## Ti3N2H2 (space group R-3m)
r2SCAN meta-GGA results
r2SCAN resistivity of a square wire of width 8 nm at 300 K: 29.2 μΩ-cm

## Mg3BeAl3Si2 (space group P-62m)
r2SCAN meta-GGA results
r2SCAN resistivity of a square wire of width 8 nm at 300 K: 42.0 μΩ-cm

## Lu3ScSb2 (space group P-4m2)
r2SCAN meta-GGA results
r2SCAN resistivity of a square wire of width 8 nm at 300 K: 43.6 μΩ-cm

## NbCoP2 (space group P6_3/mmc)
r2SCAN meta-GGA results
r2SCAN resistivity of a square wire of width 8 nm at 300 K: 23.9 μΩ-cm